With GGA-PBEsol, we obtain for a phosphorus substitutional on oxygen in monoclinic Ga2O3 (3-fold O site with 2 tetrahedral Ga neighbors, q = -1, P off-center after relaxation) a P–Ga distance for the 3 nearest Ga atoms among the neighbors of P and of its initial site of 2.18 Å and a longitudinal force constant between P and each of the 3 nearest Ga atoms neighboring it or its starting site of 13.5 eV/Å².
With GGA-PBEsol, we obtain for a phosphorus substitutional on arsenic in zinc-blende GaAs (F-43m) (zero net charge) a P-Ga bond length (4 nearest Ga atoms) of 2.40 Å and a P–Ga bond-stretching stiffness for each of the 4 Ga atoms closest to P of 5.7 eV/Å².